Calculations on ZnSr₃ON₂ (space group P4/mmm, tetragonal) with DFT-r2SCAN yield an isochoric specific heat at 298 K of 0.409 J/(g K).

With DFT-r2SCAN, we obtain for GaMnSm₃S₇ (space group P6₃, hexagonal) an isochoric specific heat at 298 K of 0.344 J/(g K).

Calculations on CuSO4 (space group C2/c) with DFT-r2SCAN yield an isochoric specific heat at 298 K of 0.605 J/(g K).

With DFT-r2SCAN, we obtain for Sr2ScAlO5 (space group Ima2) an isochoric specific heat at 298 K of 0.536 J/(g K).

With r²SCAN+rVV10, we obtain for SnCsSe₃ (space group P-1, triclinic) an isochoric specific heat at 298 K of 0.247 J/(g K).

Calculations on InCu₂BiSe₄ (space group I-42m, tetragonal) with r²SCAN+rVV10 yield an isochoric specific heat at 298 K of 0.251 J/(g K).

Calculations on Ta₂MgO₆ (space group Pmn2₁, orthorhombic) with DFT-r2SCAN yield an isochoric specific heat at 298 K of 0.350 J/(g K).

Calculations on NbBa₂Li₃N₄ (space group C2/c, monoclinic) with DFT-r2SCAN yield an isochoric specific heat at 298 K of 0.445 J/(g K).

Calculations on Fe₂Ca₃N₄ (space group Imm2, orthorhombic) with DFT-r2SCAN yield an isochoric specific heat at 298 K of 0.616 J/(g K).

With r²SCAN+U, we obtain for CoBa₂F₆ (space group Cmce, orthorhombic) an isochoric specific heat at 298 K of 0.454 J/(g K).

With DFT-r2SCAN, we obtain for Pr₄Si₃S₁₂ (space group R3c, rhombohedral) an isochoric specific heat at 298 K of 0.401 J/(g K).

With DFT-r2SCAN, we obtain for Al₆Cd₄O₁₂S (space group I-43m, cubic) an isochoric specific heat at 298 K of 0.486 J/(g K).